Calculated properties

O vacancy near the amorphous SiO2/amorphous InGaZnO4 interface (model 2), 5.4 Å into the amorphous SiO2 from interface 1, total charge +1, reaction: Si-H-Si → Si-Si + H on a nearby anion by hybrid DFT (HSE06) (remark: one path at one site in one model; not checked against measurements) → activation energy of the forward reaction 2.16 eV
Si dangling bond backed by two O and one Si near the SiO2/Si(001) interface (model 2), 0.9 Å into the amorphous SiO2 from interface 1, total charge 0, reaction: Si• + HF → Si-F + H by hybrid DFT (HSE06) (remark: one path at one site in one model; a route with other bond changes is lower; the released atom ends up bonded, not free; an end point may not be fully relaxed; more than one step, with one saddle converged; the path dips below its start; not checked against measurements) → activation energy of the forward reaction 1.00 eV
silicon dangling bond with one oxygen and two silicon neighbors close to the interface of a HfO2/SiO2 bilayer on Si(001) (model 2), 0.5 Å into the Si from interface 4, the lower (001) face of Si against SiO2, total charge 0, reaction: Si• + H2 → Si-H + H by hybrid DFT (HSE06) (remark: one path at one site in one model; the released atom ends up bonded, not free; this method missed its lab check) → activation energy of the forward reaction 0.94 eV, barrier height for the reverse reaction 1.19 eV, energy of the final state relative to the initial state -0.25 eV
normal Si-Si bond near the interface between SiO2 and Si0.75Ge0.25(001) strained to the Si lattice constant, 1.6 Å into the Si0.75Ge0.25 from interface 1, total charge 0, reaction: Si-Si + NH3 → Si-NH2 + H-Si by hybrid DFT (HSE06) (remark: one path at one site in one model; the bonds that change differ from those named; the start differs between HSE06 and r2SCAN; not checked against measurements) → activation energy of the forward reaction 2.64 eV, energy of the final state relative to the initial state 0.94 eV
interfacial C dangling bond (Si₃ back-bonds) at nitrided SiO2 on polar 4H-SiC, 0.9 Å into the 4H-SiC from interface 2, the C face, (000-1), of 4H-SiC against nitrided SiO2, total charge 0, reaction: C• + H2 → C-H + H by RPBE (remark: one path at one site in one model; the same calculation in HSE06 missed its lab check) → activation energy of the forward reaction 0.04 eV, barrier height for the reverse reaction 0.00 eV, energy of the final state relative to the initial state 0.04 eV
oxygen vacancy near the a-Al2O3/a-InGaZnO4 interface, 1.5 Å into the amorphous InGaZnO4 from interface 1, total charge +1, reaction: H in the O vacancy → the vacancy + H on a nearby anion by DFT (r2SCAN) (remark: one path at one site in one model; not checked against measurements) → activation energy of the forward reaction 1.41 eV, barrier height for the reverse reaction 1.03 eV, energy of the final state relative to the initial state 0.38 eV
non-defect Zn-O bond near the interface of a-In3GaZn2O8 covered by a-HfO2, 0.9 Å into the amorphous HfO2 from interface 1, total charge 0, reaction: Zn-O + H2 → Zn-H + H-O by RPBE (remark: one path at one site in one model; the bonds that change differ from those named; not checked against measurements) → activation energy of the forward reaction 1.06 eV, barrier height for the reverse reaction 0.72 eV, energy of the final state relative to the initial state 0.34 eV
a Ge dangling bond (backed by three Ge) near the interface of GeO2 on Ge(001), 1.5 Å into the Ge from interface 2, total charge +1, reaction: Ge-H → bare Ge + H in a nearby bond by DFT (r2SCAN) (remark: one path at one site in one model; a carrier stays in the bands, so the reacting atoms have another charge; not checked against measurements) → activation energy of the forward reaction 1.96 eV, barrier height for the reverse reaction 0.62 eV, energy of the final state relative to the initial state 1.33 eV
host-network oxygen near the interface of a-InGaZn4O7 covered by a-Al2O3, 2.2 Å into the amorphous InGaZn4O7 from interface 1, total charge +1, reaction: O-H → H on another O, sought towards the channel's middle by hybrid DFT (HSE06) (remark: one path at one site in one model; not checked against measurements) → activation energy of the forward reaction 0.15 eV, barrier height for the reverse reaction 0.94 eV, energy of the final state relative to the initial state -0.79 eV
a regular Al-O bond near the interface of Al2O3 on As-terminated In0.5Ga0.5As(001), 1.0 Å into the amorphous Al2O3 from interface 1, the upper As-terminated (001) face of In0.5Ga0.5As against Al2O3, total charge 0, reaction: Al-O + H2O → Al-OH + H-O by HISS (remark: one path at one site in one model; the bonds that change differ from those named; the reactants have a lower arrangement; not checked against measurements) → activation energy of the forward reaction 1.09 eV, energy of the final state relative to the initial state -1.81 eV
an N dangling bond (backed by three Ga) near the interface of Si3N4 on the polar faces of GaN, 0.9 Å into the GaN from interface 2, the N face, (000-1), of GaN against Si3N4, total charge 0, reaction: N• + H2 → N-H + H by HISS (remark: one path at one site in one model; the released atom ends up bonded, not free; the start is hardly a minimum; not checked against measurements) → activation energy of the forward reaction 0.09 eV, energy of the final state relative to the initial state -1.11 eV
a Si dangling bond (backed by two Si and one Ge) near the interface of SiO2 on Si0.5Ge0.5(001) strained to Si, 0.8 Å into the Si0.5Ge0.5 from interface 2, total charge 0, reaction: Si• + H2 → Si-H + H by DFT (r2SCAN) (remark: one path at one site in one model; the released atom ends up bonded, not free; the same calculation in HSE06 missed its lab check) → activation energy of the forward reaction 1.04 eV